{"formula": "unsupported 8-cation-layer (110) slab cleaved from ferroelectric o-Hf0.5Zr0.5O2 (Pca21)", "case": "polarization along the c axis, alternating Hf/Zr layers, coverage of 3 NH3 per 37 Å² on each surface", "xc": "one-shot HSE06 on r2SCAN+rVV10 orbitals and geometries", "remark": "not checked against measurements; some molecules are loosely bound and turn easily; sensitive to the arrangement of H", "IP − IP_bare (each from the bulk valence band edge and averaged over both faces) [eV]": -0.73}
{"formula": "a free-standing (101) film of 5 cation layers cut from tetragonal (P42/nmc) HfO2", "case": "indexed on a 3.6 × 3.6 × 5.2 Å cell, with 1 NH3 taken up on each face per 45 Å² cell", "xc": "one-shot HSE06 on r2SCAN+rVV10 orbitals and geometries", "remark": "not checked against measurements; it may have no barrier to the lower form; sensitive to the arrangement of H; only metastable", "IP − IP_bare (each from the bulk valence band edge and averaged over both faces) [eV]": -1.38}
{"formula": "a free-standing (001) film of 6 cation layers cut from monoclinic (P21/c) ZrO2", "case": "with 3 H2O taken up on each face per 27 Å² cell", "xc": "one-shot HSE06 on r2SCAN+rVV10 orbitals and geometries", "remark": "not checked against measurements; some molecules are loosely bound and turn easily; sensitive to the arrangement of H", "IP − IP_bare (each from the bulk valence band edge and averaged over both faces) [eV]": -1.01}